DFT results

| Crystal | Space group | Theory | Result | lab value |
|---|---|---|---|---|
| Cu2HgSiSe4 | No. 121 | r²SCAN | lattice parameter a 5.754 Å; unit-cell edge length c 10.88 Å; theoretical density 6.192 g/cm³; avg. NN distance r_NN 2.381 Å | Cu2HgSiSe4 (wurtz-stannite, Pmn21): density = 6.248 g/cm³ (300 K, X-ray) |
| MgRuPdIn | No. 216 | r²SCAN | lattice parameter a 6.345 Å; theoretical density 9.011 g/cm³; avg. NN distance r_NN 2.748 Å | - |